Calculated properties

- SrLa₂Co₃O₉ (space group #2): r2SCAN+U shifted to the HSE06 gap calculated onset–gap separation (E_onset − E_gap) 0.24 eV, energy at which direct absorption first reaches 10 per micrometre 2.11 eV, 589 nm absorption coefficient due to k-conserving transitions 9.5 per μm, maximum theoretical PV efficiency for a 0.5-micrometer-thick absorber (direct absorption only) 24.6 %
- Rb₂Li₂PdO₄ (space group #12): r2SCAN shifted to the HSE06 gap calculated onset–gap separation (E_onset − E_gap) 0.32 eV, energy at which direct absorption first reaches 10 per micrometre 3.51 eV, 589 nm absorption coefficient due to k-conserving transitions 0.00 per μm, maximum theoretical PV efficiency for a 0.5-micrometer-thick absorber (direct absorption only) 6.8 %
- Na₂NiRh₂S₆ (space group #12): r2SCAN shifted to the HSE06 gap calculated onset–gap separation (E_onset − E_gap) 0.17 eV, energy at which direct absorption first reaches 10 per micrometre 1.63 eV, 589 nm absorption coefficient due to k-conserving transitions 40 per μm, maximum theoretical PV efficiency for a 0.5-micrometer-thick absorber (direct absorption only) 26.9 %
- AgP₁₀ (space group #2): r2SCAN+rVV10 shifted to the HSE06 gap calculated onset–gap separation (E_onset − E_gap) 0.23 eV, energy at which direct absorption first reaches 10 per micrometre 2.48 eV, 589 nm absorption coefficient due to k-conserving transitions 1.6 per μm, maximum theoretical PV efficiency for a 0.5-micrometer-thick absorber (direct absorption only) 22.1 %
- K₃Ag₂CeBr₉ (space group #164): r2SCAN+rVV10 shifted to the HSE06 gap calculated onset–gap separation (E_onset − E_gap) 0.35 eV, energy at which direct absorption first reaches 10 per micrometre 1.46 eV, 589 nm absorption coefficient due to k-conserving transitions 7.3 per μm, maximum theoretical PV efficiency for a 0.5-micrometer-thick absorber (direct absorption only) 22.4 %
- Mg5P8 (space group C2/m): r2SCAN shifted to the HSE06 gap calculated onset–gap separation (E_onset − E_gap) 0.97 eV, energy at which direct absorption first reaches 10 per micrometre 2.57 eV, 589 nm absorption coefficient due to k-conserving transitions 0.84 per μm, maximum theoretical PV efficiency for a 0.5-micrometer-thick absorber (direct absorption only) 11.2 %
- Na₃Bi₂ScSe₆ (space group #12): r2SCAN+rVV10 shifted to the HSE06 gap calculated onset–gap separation (E_onset − E_gap) 0.47 eV, energy at which direct absorption first reaches 10 per micrometre 2.73 eV, 589 nm absorption coefficient due to k-conserving transitions 0.00 per μm, maximum theoretical PV efficiency for a 0.5-micrometer-thick absorber (direct absorption only) 8.0 %
- TbTeI (space group Pmmn): r2SCAN+rVV10 shifted to the HSE06 gap (remark: 4f levels left out) calculated onset–gap separation (E_onset − E_gap) 0.76 eV, energy at which direct absorption first reaches 10 per micrometre 2.94 eV, 589 nm absorption coefficient due to k-conserving transitions 0.00 per μm, maximum theoretical PV efficiency for a 0.5-micrometer-thick absorber (direct absorption only) 6.2 %
- TaHPo₂ (space group #160): r2SCAN shifted to the HSE06 gap+SOC calculated onset–gap separation (E_onset − E_gap) 0.46 eV, energy at which direct absorption first reaches 10 per micrometre 1.73 eV, 589 nm absorption coefficient due to k-conserving transitions 22 per μm, maximum theoretical PV efficiency for a 0.5-micrometer-thick absorber (direct absorption only) 19.5 %
- NiAlW2O8 (space group P1): r2SCAN+U shifted to the HSE06 gap calculated onset–gap separation (E_onset − E_gap) 0.05 eV, energy at which direct absorption first reaches 10 per micrometre 3.34 eV, 589 nm absorption coefficient due to k-conserving transitions 3.5 per μm, maximum theoretical PV efficiency for a 0.5-micrometer-thick absorber (direct absorption only) 28.8 %
- MgTi₁₄O₂₅ (space group #15): r2SCAN+U shifted to the HSE06 gap calculated onset–gap separation (E_onset − E_gap) 0.00 eV, energy at which direct absorption first reaches 10 per micrometre 1.29 eV, 589 nm absorption coefficient due to k-conserving transitions 13 per μm, maximum theoretical PV efficiency for a 0.5-micrometer-thick absorber (direct absorption only) 33.3 %
- Y₂Zr₂S₇ (space group #44): r2SCAN shifted to the HSE06 gap calculated onset–gap separation (E_onset − E_gap) 0.48 eV, energy at which direct absorption first reaches 10 per micrometre 2.65 eV, 589 nm absorption coefficient due to k-conserving transitions 4.9 per μm, maximum theoretical PV efficiency for a 0.5-micrometer-thick absorber (direct absorption only) 13.8 %